Computed values

- amorphous In-Zn oxide (In:Zn = 5:1), In atom (bonded to 6 O; 2.88 Å from the defect) at interstitial H (charge -1; as a hydroxyl; nearest metals In at 2.6 Å, In at 2.7 Å, In at 2.8 Å, In at 2.9 Å and In at 2.9 Å): r²SCAN (remark: not checked against measurements; a learned potential made the glass; it may ionize in a larger cell; metals trap two of the electrons, and in HSE06 such forms are almost never as stable as charge +1; includes a lasting rearrangement of the glass; without the cell's charged background, about 0.2 eV higher per unit of positive charge; with the core hole its sign may differ) initial-state In 1s core-level binding energy shift relative to the In average in the defect-free film 0.08 eV, initial-state indium 1s core-electron binding energy minus that of the same atom without the defect 0.21 eV
- amorphous multicomponent oxide with In, Ga and Zn cations in a mole ratio of 4:2:3, In atom (bonded to 4 O; 3.08 Å from the defect) at an O vacancy holding two H (charge +2; as one H on metal and a hydroxyl; the missing O was bonded to 1 In, 1 Ga and 2 Zn; nearest metals Ga at 1.8 Å, Zn at 2.1 Å, In at 2.5 Å, Zn at 2.9 Å and Zn at 3.5 Å): r²SCAN (remark: not checked against measurements; a learned potential made the glass; without the cell's charged background, about 0.2 eV higher per unit of positive charge; with the core hole its sign may differ) initial-state In 1s core-level binding energy shift relative to the In average in the defect-free film 0.50 eV, initial-state indium 1s core-electron binding energy minus that of the same atom without the defect 0.42 eV
- amorphous indium zinc oxide with an atomic In:Zn ratio of 2:1, In atom (bonded to 5 O; to 6 O without the defect; 3.25 Å from the defect) at an O vacancy holding one H (charge -1; as H on metal; the missing O was bonded to 3 In; nearest metals In at 2.0 Å, In at 2.0 Å, In at 2.2 Å, In at 3.3 Å and In at 3.8 Å): r²SCAN (remark: not checked against measurements; a learned potential made the glass; the structure isn't a minimum in HSE06; it may ionize in a larger cell; metals trap two of the electrons, and in HSE06 such forms are almost never as stable as charge +1; includes a lasting rearrangement of the glass; without the cell's charged background, about 0.2 eV higher per unit of positive charge; with the core hole its sign may differ) initial-state In 1s core-level binding energy shift relative to the In average in the defect-free film -0.13 eV, initial-state indium 1s core-electron binding energy minus that of the same atom without the defect 0.18 eV
- amorphous multicomponent oxide with In, Ga and Zn cations in a mole ratio of 1:1:2, In atom (bonded to 5 O; 2.65 Å from the defect) at interstitial H (charge +1; as a hydroxyl; nearest metals Zn at 2.3 Å, In at 2.6 Å, In at 2.8 Å, Ga at 2.8 Å and Zn at 3.3 Å): r²SCAN (remark: not checked against measurements; a learned potential made the glass; without the cell's charged background, about 0.2 eV higher per unit of positive charge; with the core hole its sign may differ) initial-state In 1s core-level binding energy shift relative to the In average in the defect-free film -0.08 eV, initial-state indium 1s core-electron binding energy minus that of the same atom without the defect 0.14 eV
- low-density amorphous InGaZnO4 (4.75 g/cm³), In atom (bonded to 6 O; 2.82 Å from the defect) at interstitial H (charge -1; as a hydroxyl; nearest metals In at 2.7 Å, In at 2.8 Å, In at 2.8 Å, Ga at 2.8 Å and Ga at 2.9 Å): r²SCAN (remark: not checked against measurements; a learned potential made the glass; it may ionize in a larger cell; metals trap two of the electrons, and in HSE06 such forms are almost never as stable as charge +1; includes a lasting rearrangement of the glass; without the cell's charged background, about 0.2 eV higher per unit of positive charge; with the core hole its sign may differ) initial-state In 1s core-level binding energy shift relative to the In average in the defect-free film -0.28 eV, initial-state indium 1s core-electron binding energy minus that of the same atom without the defect 0.31 eV
- amorphous indium gallium oxide with an atomic In:Ga ratio of 2:1, In atom (bonded to 4 O; 3.22 Å from the defect) at an O vacancy holding one H (charge +1; as H on metal; the missing O was bonded to 3 In and 1 Ga; nearest metals In at 2.1 Å, Ga at 2.1 Å, In at 2.4 Å, In at 2.6 Å and In at 3.3 Å): r²SCAN (remark: not checked against measurements; a learned potential made the glass; without the cell's charged background, about 0.2 eV higher per unit of positive charge; with the core hole its sign may differ) initial-state In 1s core-level binding energy shift relative to the In average in the defect-free film 0.61 eV, initial-state indium 1s core-electron binding energy minus that of the same atom without the defect 0.31 eV
- amorphous-phase In2O3, In atom (neighbours O at 2.08, 2.17, 2.24, 2.30 and 2.62 Å; H at 1.81 Å; nearest metal In at 3.21 Å; 1.81 Å from the defect) at an O vacancy holding one H (charge +1; as H on metal; the missing O was bonded to 4 In; nearest metals In at 2.0 Å, In at 2.5 Å, In at 2.6 Å, In at 3.0 Å and In at 3.7 Å): r²SCAN (remark: not checked against measurements; a learned potential made the glass; without the cell's charged background, about 0.2 eV higher per unit of positive charge; with the core hole its sign may differ) initial-state In 1s core-level binding energy shift relative to the In average in the defect-free film 0.61 eV, initial-state indium 1s core-electron binding energy minus that of the same atom without the defect 0.34 eV
- amorphous multicomponent oxide with In, Ga and Zn cations in a mole ratio of 4:1:1, In atom (neighbours O at 2.17, 2.21, 2.24, 2.25 and 2.26 Å; H at 1.85 Å; nearest metal Ga at 3.20 Å; 1.85 Å from the defect) at an O vacancy holding one H (charge -1; as H on metal; the missing O was bonded to 4 In; nearest metals Ga at 1.7 Å, In at 1.7 Å, In at 1.8 Å, In at 3.2 Å and Zn at 3.6 Å): r²SCAN (remark: not checked against measurements; a learned potential made the glass; it may ionize in a larger cell; metals trap two of the electrons, and in HSE06 such forms are almost never as stable as charge +1; without the cell's charged background, about 0.2 eV higher per unit of positive charge; with the core hole its sign may differ) initial-state In 1s core-level binding energy shift relative to the In average in the defect-free film 0.17 eV, initial-state indium 1s core-electron binding energy minus that of the same atom without the defect 0.32 eV
- amorphous multicomponent oxide with In, Ga and Zn cations in a mole ratio of 5:1:3, In atom (bonded to 4 O; to 5 O without the defect; 2.49 Å from the defect) at an O vacancy (charge +2; the missing O was bonded to 4 In; nearest metals In at 2.1 Å, In at 2.4 Å, In at 2.5 Å, In at 2.6 Å and Zn at 3.7 Å): r²SCAN (remark: not checked against measurements; a learned potential made the glass; without the cell's charged background, about 0.2 eV higher per unit of positive charge; with the core hole its sign may differ) initial-state In 1s core-level binding energy shift relative to the In average in the defect-free film 0.65 eV, initial-state indium 1s core-electron binding energy minus that of the same atom without the defect 0.49 eV
- amorphous multicomponent oxide with In, Ga and Zn cations in a mole ratio of 2:1:1, In atom (bonded to 5 O; 3.78 Å from the defect) at an O vacancy holding one H (charge -1; as H on metal; the missing O was bonded to 1 Ga and 2 Zn; nearest metals Zn at 1.6 Å, Ga at 1.6 Å, Zn at 2.2 Å, Zn at 2.6 Å and In at 3.3 Å): r²SCAN (remark: not checked against measurements; a learned potential made the glass; the structure isn't a minimum in HSE06; it may ionize in a larger cell; metals trap two of the electrons, and in HSE06 such forms are almost never as stable as charge +1; without the cell's charged background, about 0.2 eV higher per unit of positive charge; with the core hole its sign may differ) initial-state In 1s core-level binding energy shift relative to the In average in the defect-free film 0.10 eV, initial-state indium 1s core-electron binding energy minus that of the same atom without the defect 0.14 eV
- amorphous In-Ga-Zn oxide (In:Ga:Zn = 5:1:6), In atom (bonded to 4 O and 1 H; to 5 O without the defect; 1.89 Å from the defect) at an O vacancy holding one H (charge +1; as H on metal; the missing O was bonded to 1 In, 1 Ga and 1 Zn; nearest metals Ga at 1.8 Å, In at 2.0 Å, Zn at 2.8 Å, In at 3.4 Å and Zn at 3.7 Å): r²SCAN (remark: not checked against measurements; a learned potential made the glass; without the cell's charged background, about 0.2 eV higher per unit of positive charge; with the core hole its sign may differ) initial-state In 1s core-level binding energy shift relative to the In average in the defect-free film 0.57 eV, initial-state indium 1s core-electron binding energy minus that of the same atom without the defect 0.72 eV
- amorphous indium gallium oxide with an atomic In:Ga ratio of 3:1, In atom (bonded to 6 O; 3.26 Å from the defect) at an O vacancy holding two H (charge +2; as one H on metal and a hydroxyl; the missing O was bonded to 2 In and 2 Ga; nearest metals Ga at 2.0 Å, In at 2.2 Å, Ga at 2.2 Å, In at 2.7 Å and Ga at 3.4 Å): r²SCAN (remark: not checked against measurements; a learned potential made the glass; without the cell's charged background, about 0.2 eV higher per unit of positive charge; with the core hole its sign may differ) initial-state In 1s core-level binding energy shift relative to the In average in the defect-free film -0.20 eV, initial-state indium 1s core-electron binding energy minus that of the same atom without the defect 0.01 eV